First-principles data

HfO2 (Pca21), N_O–Sc_Hf complex, charge +1, spin 1/2, on the O site with 3 Hf at a mean 2.10 Å, about C1 symmetry, nucleus: Hf with 6 O at 2.04 to 2.21 Å and 1 N at 2.19 Å, 2.19 Å from the atom with the most spin
functional: HSE06
remark: the electron may be partly the host's own
net unpaired spin inside the atomic Voronoi polyhedron: -0.008 electrons
p-projected spin magnetization within the atom's PAW sphere: -0.001 electrons
Nd↑ − Nd↓ in the atom's PAW sphere: -0.009 electrons